DFT results

ordered In0.25Al0.75P (space group P-43m, #215), Cr_{In}, alloy with an ordered atomic arrangement
functional: r2SCAN
Cr local moment for q = -1 (PAW sphere): 3.18 μB
Cr local moment for q = -2 (PAW sphere): 3.47 μB